- Rb2SF4Br2 [I4/mmm], on the lattice of Rb2SeF4Br2: r²SCAN mean nearest-neighbour (NN) spacing 2.227 Å, average of the 4 shortest interatomic distances from the S site 1.829 Å
- Pt2Ga2Al [P-3m1], on the lattice of Ni2Ga2Al: r²SCAN mean nearest-neighbour (NN) spacing 2.359 Å, average of the 11 shortest interatomic distances from the Pt site 2.549 Å
- NiAgTe [P4/nmm], on the lattice of NiCuTe: r²SCAN mean nearest-neighbour (NN) spacing 2.555 Å, average of the 10 shortest interatomic distances from the Ag site 2.779 Å
- TaV2W3 [Amm2], on the lattice of TaNb2W3: r²SCAN mean nearest-neighbour (NN) spacing 2.764 Å, average of the 14 shortest interatomic distances from the V site 2.983 Å
- CaBi2O6 [P-31m], on the lattice of SrBi2O6: r²SCAN mean nearest-neighbour (NN) spacing 2.179 Å, average of the 6 shortest interatomic distances from the Ca site 2.526 Å
- tungsten [Pm-3n], +1.5% biaxial strain in the (001) plane, other dimensions held: r²SCAN mean nearest-neighbour (NN) spacing 2.622 Å, smallest first-neighbour distance of tungsten 2.527 Å, longest W bond length in the first coordination shell 3.133 Å
- NbInO2 [R-3m], on the lattice of VInO2: r²SCAN mean nearest-neighbour (NN) spacing 2.113 Å, average of the 6 shortest interatomic distances from the Nb site 2.100 Å
- RbAgAu2Se2 [C2/m], on the lattice of CsAgAu2Se2: r²SCAN mean nearest-neighbour (NN) spacing 2.670 Å, average of the 18 shortest interatomic distances from the Rb site 4.102 Å
- cadmium selenide [R3m], on the lattice of CdS: r²SCAN mean nearest-neighbour (NN) spacing 2.545 Å, average of the 4 shortest interatomic distances from the Se site 2.546 Å
- MgAuAgIn [F-43m], on the lattice of MgIrAgIn: r²SCAN mean nearest-neighbour (NN) spacing 2.807 Å, average of the 8 shortest interatomic distances from the Au site 2.807 Å
- LiTlCl2 [Cmcm], +3% biaxial strain in the (010) plane, other dimensions held: r²SCAN mean nearest-neighbour (NN) spacing 2.625 Å, smallest first-neighbour distance of thallium 3.303 Å, longest Tl bond length in the first coordination shell 3.337 Å
- RbBi2 [Fd-3m], on the lattice of CsBi2: r²SCAN mean nearest-neighbour (NN) spacing 3.661 Å, average of the 16 shortest interatomic distances from the Rb site 4.104 Å